Computed values

GdCo2B2 (space group I4/mmm, no. 139) by r²SCAN → compression modulus 152 GPa
Mg3Nb6O11 (space group P-3m1, no. 164) by r²SCAN → compression modulus 197 GPa